{"formula": "3C-SiC", "sg": "F-43m", "case": "interstitial Si, 3C polytype, charge 0, C2v symmetry, local vibrational mode: the 4th highest of 4, mostly of atoms other than the defect's Si, in a phonon gap", "xc": "r2SCAN", "fraction of the mode's kinetic energy on a C atom 2.00 Å from the defect's Si atom (larger fraction of 2 such atoms)": 0.35, "mode KE fraction on one C at 2.00 Å from defect Si (lower of 2 values)": 0.27, "proportion of the vibrational mode's kinetic energy localised on the silicon neighbour with the greater share among the 2 at 2.39 Å from the defect's silicon": 0.05, "mode KE fraction on a Si neighbor at 2.39 Å from the defect Si (lower value of 2 such neighbors)": 0.04}
{"formula": "amorphous InGaZnO₄ generated with a cooling rate of 3 K/ps", "case": "O atom (of a hydroxyl; neighbours Zn at 2.10 Å (which has 4 O), In at 2.17 Å (5 O), In at 2.65 Å (6 O); H at 0.974 Å; 0.97 Å from the defect) at interstitial H (charge +1; as a hydroxyl; nearest metals Ga at 2.4 Å, Zn at 2.5 Å, In at 2.6 Å, In at 3.1 Å and Zn at 3.1 Å), 1 eV broadening, energy scale calibrated to ZnO's measured peak", "xc": "r2SCAN with a full core hole", "remark": "such values missed their lab check; a learned potential made the glass", "oxygen K-edge photoabsorption onset (defined by σ reaching 0.25 Mb) [eV]": 533.54, "E_centroid (O K-edge XAS, 528–548 eV) [eV]": 539.22, "O K-edge XAS peak position (1st of 3 peaks) [eV]": 535.9, "O K-edge photoabsorption peak location (no. 2 of 3) [eV]": 539.2, "oxygen K-edge NEXAFS peak position (3rd peak out of 3) [eV]": 546.7}